Calculated properties

Q: What does r2SCAN+rVV10 give for C16H24Br4N2Zn (space group P1)?
A: The average electron effective mass is 9.90 m_e.

Q: What does r2SCAN+U give for KCa2CeBr8 (space group P2/m, monoclinic)?
A: The conduction-band density-of-states effective mass is 19 m_e, the NC (300 K) is 2e+21 cm⁻³, the energy offset of the next same-spin conduction band is 0.00 eV, the separation between Ec↑ and Ec↓ is 0.88 eV, the mh* (DOS) is 20 m_e and the hole effective density of states (Nv) at 300 K is 2.2e+21 cm⁻³.

Task: estimate the r2SCAN+U result for CsNpTaO6 (space group Imma, orthorhombic).
Answer: electron occupation of the 5p subshell per cesium atom 6.0, occupied Cs 5p band center relative to the valence band maximum -6.47 eV, electron occupation of the 6d subshell per neptunium atom 1.6, occupied Np 6d band center relative to the valence band maximum -3.29 eV, electron occupation of the 5f subshell per neptunium atom 3.5 and occupied Np 5f band center relative to the valence band maximum -1.48 eV

Task: estimate the r²SCAN result for Ac2B4O9 (space group P-1).
Answer: computed smallest direct band-gap energy Eg,dir 6.02 eV and computed fundamental gap including spin–orbit effects 5.99 eV